- single arsenic vacancy near the interface of fully strained Al₀.₂₅Ga₀.₇₅As on (001)-oriented GaAs, at a depth of 5.0 Å in the Al₀.₂₅Ga₀.₇₅As from interface 1, with 1 Al + 3 Ga as nearest neighbors: HSE06 (remark: one site in one model; a metastable level; this method missed its lab check) vertical charge transition level above the GaAs VBM (charge +3 → +2) 0.39 eV, E_relax after vertical transition (+3 → +2) 0.35 eV, ΔQ = (Σ m_i ΔR_i²)^½ between charge states +3 and +2 4.8 amu^½ Å
- As vacancy in the interfacial region between HfO₂ and the Ga-terminated GaAs(001) substrate, IF 1, upper cation-terminated (001) GaAs face against HfO₂, depth 4.7 Å in GaAs, NN: 4 Ga: HSE06 (remark: one site in one model; one charge is only metastable; this method missed its lab check) vertical charge transition level above the GaAs VBM (charge +2 → +1) 0.41 eV, E_relax after vertical transition (+2 → +1) 0.76 eV, ΔQ = (Σ m_i ΔR_i²)^½ between charge states +2 and +1 10.8 amu^½ Å
- missing As atom near the Al₂O₃/GaAs(001) interface, As-terminated on the GaAs side, 9.4 Å into the GaAs from interface 1, the upper As-terminated (001) face of GaAs against Al2O3, at a site bonded to 4 Ga: HSE06 (remark: one site in one model; a metastable level; the defect moves or rebonds away from this site; not converged with the cell's size; this method missed its lab check; includes rebonding) vertical charge transition level above the GaAs VBM (charge -2 → -1) 0.56 eV, E_relax after vertical transition (-2 → -1) 0.67 eV, ΔQ = (Σ m_i ΔR_i²)^½ between charge states -1 and -2 17.1 amu^½ Å